{"compound": "BaYCuS3", "space_group": "P21/m", "method": "r²SCAN", "gap slope with pressure [meV/GPa]": -10.2, "calculated gap slope with log volume [eV]": 0.58, "calculated least direct gap slope with log volume [eV]": 0.58, "hydrostatic bulk modulus [GPa]": 57.0}
{"compound": "Cu2CdSnTe3Se", "space_group": "Cm", "method": "r²SCAN+rVV10", "gap slope with pressure [meV/GPa]": 20.8, "calculated gap slope with log volume [eV]": -1.13, "calculated least direct gap slope with log volume [eV]": -1.79, "hydrostatic bulk modulus [GPa]": 54.2}